three-step thermal ALD of Rh on the Rh(211) surface with sequential Rh(CH2CHCH2)3, O3 and H2 exposures, doses: 10 Pa for 2 s then 100 Pa for 10 s then 100 Pa for 10 s, with 5 s purges; a mean-field microkinetic model on rev-vdW-DF2 (worse than guessing on published processes) (remark: this model missed its lab check; every site acts as a step edge in the model; the precursor already loosens a ligand as it lands; the model has no sink for the precursor's carbon, so any that stays limits growth; self-limited growth; the cycles swing, perhaps falsely, and their mean is taken); net Rh GPC at 200 °C 1.5 atoms/nm²